With ωB97M-V without VV10//ωB97X-D3(BJ), we obtain for gaseous TiCp(NMe2)3 (name: (cyclopentadienyl)tris(dimethylamido)titanium) (remark: not checked against measurements) a mean static electronic polarizability of 29.5 Å³. Calculations on gaseous ZnCl2(PH3) (name: dichloro(phosphine)zinc) with ωB97M-V without VV10//ωB97X-D3(BJ) (remark: not checked against measurements) yield a mean static electronic polarizability of 12.2 Å³. Calculations on gaseous Zr(NH2)2(NMe2) (name: diamido(dimethylamido)zirconium) with ωB97M-V without VV10//ωB97X-D3(BJ) (remark: not checked against measurements) yield a mean static electronic polarizability of 16.7 Å³. Calculations on gaseous GaMe(iBu) (name: isobutyl(methyl)gallium) with ωB97M-V without VV10//ωB97X-D3(BJ) (remark: not checked against measurements) yield a mean static electronic polarizability of 15.4 Å³. With ωB97M-V without VV10//ωB97X-D3(BJ), we obtain for gaseous ZrF3(NMe2) (name: (dimethylamido)trifluorozirconium) (remark: not checked against measurements) a mean static electronic polarizability of 10.7 Å³. Calculations on gaseous Bi(vinyl) (name: vinylbismuth) with ωB97M-V without VV10//ωB97X-D3(BJ) (remark: not checked against measurements) yield a mean static electronic polarizability of 11.4 Å³. With ωB97M-V without VV10//ωB97X-D3(BJ), we obtain for gaseous ZrCl2(OH)2 (name: dichlorodihydroxozirconium) (remark: not checked against measurements) a mean static electronic polarizability of 11.3 Å³. With ωB97M-V without VV10//ωB97X-D3(BJ), we obtain for gaseous PHMe2 (name: dimethylphosphine) (remark: not checked against measurements) a mean static electronic polarizability of 8.20 Å³. Calculations on gaseous GaCl(OH) (name: chloro(hydroxo)gallium) with ωB97M-V without VV10//ωB97X-D3(BJ) (remark: not checked against measurements) yield a mean static electronic polarizability of 7.71 Å³. Calculations on gaseous AlCl2(PH3) (name: dichloro(phosphine)aluminium) with ωB97M-V without VV10//ωB97X-D3(BJ) (remark: not checked against measurements) yield a mean static electronic polarizability of 14.0 Å³. With ωB97M-V without VV10//ωB97X-D3(BJ), we obtain for gaseous SrH (name: strontium monohydride) (remark: not checked against measurements) a mean static electronic polarizability of 24.3 Å³. With ωB97M-V without VV10//ωB97X-D3(BJ), we obtain for gaseous AlH(AsH3) (name: (arsine)hydridoaluminium) (remark: not checked against measurements) a mean static electronic polarizability of 12.9 Å³.